Calculated properties

crystal	symmetry	method	remark	ΔEf [eV atom⁻¹]
Cl6LiRb2Sb	Fm-3m	PBEsol	-	-1.6
kesterite copper cadmium germanium selenide	I-4	SOGGA	-	-0.3
As2BIn4PSb2	Cm	PBEsol	-	0.0
AgMo5RuTi	Pmm2	HSE06	doubtful: it includes the strain energy of another functional's geometry	0.2
N2O2Pt	R-3m	MS2	doubtful: it includes the strain energy of another functional's geometry	-0.3
AuPdZnZr	F-43m	SCAN	doubtful: it includes the strain energy of another functional's geometry	-0.7
KSbSr	F-43m	r2SCAN	-	-0.9
MgCu2Ga	Fm-3m	PET-OMAD-S (machine-learned potential)	-	-0.1
Al2As3In3N2	R3m	SevenNet-l3i5 (machine-learned potential)	-	-0.1
AgLa	Cmcm	BEEF-vdW	-	-0.3
Ag4BiSn	F-43m	rev-vdW-DF2	-	0.0
MgRhCu2	I4/mmm	SG4	-	-0.1
ZrCu2Ge2	I4/mmm	MACE-MPA-0 (machine-learned potential)	-	-0.3
IK2N3	P4/mbm	HSE06	-	-0.6
Cu2YGaSe4	I-42m	N12	-	-0.7
Lu3S2	R-3m	BEEF-vdW	-	-1.5
CdSe2Sn	P4/mmm	HSE06	-	-0.5
PtReTi2	P4/mmm	MACE-MPA-0 (machine-learned potential)	-	-0.7
K2SSb2Se3	P1	r2SCAN	-	-0.8
MoPb2	I4/mcm	HSE06	-	0.4
zirconium tungstate	P-3m1	N12	doubtful: it includes the strain energy of another functional's geometry	-2.4
HgCdS2	Cm	BEEF-vdW	-	-0.4
CdLi2Se4Si	I-42m	HSE06	-	-0.9
sodalite-type C4A3	-	MACE-MPA-0 (machine-learned potential)	-	-3.2
LuHfTaO6	P42nm	BLYP	doubtful: it includes the strain energy of another functional's geometry	-3.5
HfIr2Zn	P4/mmm	r2SCAN	-	-0.8
Pb6Se7Zn	I4/mmm	SevenNet-0 (machine-learned potential)	-	-0.5
W2NbIr	Ama2	r2SCAN	-	-0.2
Ir3Te8	R-3	HSE06	doubtful: it includes the strain energy of another functional's geometry	-0.4
Au2Ga2S3Se	R3m	LDA	doubtful: it includes the strain energy of another functional's geometry	-0.1
K2InScS4	P-3m1	PBEsol	-	-1.4
CuIrNi2Al4	Pmm2	r2SCAN	-	-0.7